Computed values

Compound; System; Theory; Remark; Reaction free energy at 25 °C [kJ/mol]
formation of GeCl(OH)₂(OOH) and GeH₃(OH) from H₂O₂ and GeCl(OH)₂(OGeH₃) in aqueous solution; purely implicit solvation in pure water, undissociated molecules at 1 M; PBE0-D3(BJ)/SMD//B3LYP-D4; checked against only a few measurements; 22.6